Computed values

Al2Zn3Ag2 in C2/m, monoclinic, Zn_Ag⁰ defect, 28 atoms/cell | SOGGA | DOS within ~0.4 eV of EF 0.325 states/eV per atom
Bi2AuZr6 in P31m, trigonal, Au_Zr⁰ defect (11-fold site), 27 atoms/cell | hybrid DFT (HSE06) | DOS within ~0.4 eV of EF 0.577 states/eV per atom
modified-fluorite ruthenium dioxide, W_Ru defect, on 1 of 8 sublattice sites | DFT (r2SCAN) | DOS within ~0.4 eV of EF 0.566 states/eV per atom
Rh in Fm-3m, Pb substituting for Rh, 1 in 27 | HISS (remark: doubtful: the cell isn't fully relaxed) | DOS within ~0.4 eV of EF 0.838 states/eV per atom
Rh7Y in Fm-3m, cubic, V_Y⁰ defect, 32 atoms/cell | MN15-L | DOS within ~0.4 eV of EF 1.078 states/eV per atom
Nb5TaC3 in R3, rhombohedral | DFT-PBEsol | DOS within ~0.4 eV of EF 0.477 states/eV per atom
NbB3 in C2/c, W substituting for Nb, 25% W | rev-vdW-DF2 | DOS within ~0.4 eV of EF 0.262 states/eV per atom
Ti6ZnBi in P-6m2, neutral Ti vacancy (site 1 of 2), 24-atom cell | MN15-L | DOS within ~0.4 eV of EF 1.087 states/eV per atom
ordered Hf0.5Ti0.5Nb3 in Cmmm, orthorhombic, vanadium replacing niobium (next to 2 Hf, 10 Nb and 2 Ti), on 1 of 24 sublattice sites | DFT (r2SCAN) | DOS within ~0.4 eV of EF 1.450 states/eV per atom
BaGe6 in P21/m, monoclinic, B_i⁰ defect, 28 atoms/cell | DFT-PBEsol | DOS within ~0.4 eV of EF 0.333 states/eV per atom
SnZr4 in Imma, orthorhombic, Y_Zr defect (11-fold site), with 12.5% yttrium | r²SCAN+D3(BJ) | DOS within ~0.4 eV of EF 1.036 states/eV per atom
Y8CTe3S3 in R-3m, rhombohedral | hybrid DFT (HSE06) | DOS within ~0.4 eV of EF 0.366 states/eV per atom
AlInScY in P4mm, tetragonal, Hg_In defect, on 1 of 8 sublattice sites | DFT-PBEsol | DOS within ~0.4 eV of EF 0.610 states/eV per atom
Sc6Mg2C in Fm-3m, cubic | AM05 | DOS within ~0.4 eV of EF 1.159 states/eV per atom
Ni2B (dinickel boride) in I4/mcm, tetragonal | DFT (r2SCAN) | DOS within ~0.4 eV of EF 0.625 states/eV per atom
Pt3V in P21/m, monoclinic | DFT-PBEsol | DOS within ~0.4 eV of EF 0.890 states/eV per atom
Ga4Zn3PtCa2 in P-4m2, tetragonal, Sr_Ca defect, on 1 of 8 sublattice sites | HSE12s (remark: doubtful) | DOS within ~0.4 eV of EF 0.328 states/eV per atom
AlPdTi in P63/mmc, hexagonal, V_Al⁰ defect, 36 atoms/cell | DFT (r2SCAN) | DOS within ~0.4 eV of EF 0.638 states/eV per atom
Nb5Pt3O in P63/mcm, neutral Pt-on-Nb antisite (8-fold site), 36-atom cell | LAK | DOS within ~0.4 eV of EF 0.627 states/eV per atom
SnTi3 in Pm-3m, cubic, Ge_Sn defect, on 1 of 8 sublattice sites | BEEF-vdW | DOS within ~0.4 eV of EF 1.492 states/eV per atom
RhTa2Ti8 in P-1, triclinic, Nb_Ti defect (next to 1 Rh, 1 Ta and 9 Ti), on 1 of 24 sublattice sites | DFT (r2SCAN) | DOS within ~0.4 eV of EF 1.228 states/eV per atom
Ga8Pt6Ge in R-3, rhombohedral | DFT-PBEsol | DOS within ~0.4 eV of EF 0.212 states/eV per atom
InRh2Y2 in C2/m, monoclinic | DFT-PBEsol (remark: doubtful: it relaxed to a cell whose proportions differ from the given one's by over 8%) | DOS within ~0.4 eV of EF 0.644 states/eV per atom
CuPt4Ca2Ge3 in P-4m2, tetragonal, V_Ca⁰ defect, 30 atoms/cell | DFT (r2SCAN) | DOS within ~0.4 eV of EF 0.464 states/eV per atom